{"formula": "cubic CoRhGa2", "sg": "Fm-3m", "case": "ISPIN = 1", "xc": "DFT-r2SCAN", "theoretical density [g/cm³]": 9.91, "cohesive energy of the solid [eV/atom]": 4.34, "N(E_F) [per eV per atom]": 0.413}